- LiKSi2O5 (P2_1, no. 4), at 600 K: r2SCAN 50% thermal conductivity accumulation frequency at 100 nm grain size 175 cm-1, 90% thermal conductivity accumulation frequency at 100 nm grain size 681 cm-1